First-principles data

MnInTaO$_{6}$ (#102)
functional: DFT-HSE06
calculated smallest valence-to-conduction band separation at the same k-point: 2.80 eV
calculated band-gap energy (incl. SOC): 2.80 eV

TlBa$_{2}$SbO$_{6}$ (#225)
functional: DFT-HSE06
calculated smallest valence-to-conduction band separation at the same k-point: 1.12 eV
calculated band-gap energy (incl. SOC): 1.10 eV
calculated lowest direct energy gap with spin–orbit effects: 1.10 eV